DFT results

CaPPt [P2_13], neutral N interstitial defect (N_i), 24-site supercell / r²SCAN / largest shift of a host atom 0.263 Å
Ag3Ba2PdSb4 [P-4m2], neutral Ag self-interstitial (Ag_i), 30-site supercell / r²SCAN / largest shift of a host atom 2.847 Å
F6IrNaRb [P312], neutral Li interstitial defect (Li_i), 27-site supercell / r²SCAN / largest shift of a host atom 0.321 Å
LaAl4 [I4/mmm], neutral B interstitial, 25-atom cell / r²SCAN / largest shift of a host atom 0.342 Å
carborundum [Amm2], neutral Si-on-C antisite defect (SiC) (next to 2 C), 48-site supercell / HSE / largest shift of a host atom 0.305 Å
BeCdSe2 [I-42d], neutral Li interstitial defect (Li_i), 32-site supercell / r²SCAN / largest shift of a host atom 0.282 Å
BiCaCu [Pnma], neutral vacant Bi site (VBi), 24-site supercell / GGA-PBEsol / largest shift of a host atom 0.551 Å
ordered HgS0.5Te0.5 [I-42d], neutral F interstitial defect (F_i), 32-site supercell / GGA-PBEsol / largest shift of a host atom 0.851 Å
CsF6HgSc [P312], neutral F self-interstitial (F_i), 27-site supercell / r²SCAN / largest shift of a host atom 0.902 Å
Hf2Pt9Sc [P4/mmm], neutral O interstitial defect (O_i), 24-site supercell / r²SCAN / largest shift of a host atom 0.213 Å
LuPtSn [P31m], neutral Pt-on-Sn antisite defect (PtSn), 27-site supercell / r²SCAN / largest shift of a host atom 0.188 Å
Cl6KMnSb [P312], neutral Cu interstitial defect (Cu_i), 27-site supercell / r²SCAN / largest shift of a host atom 1.596 Å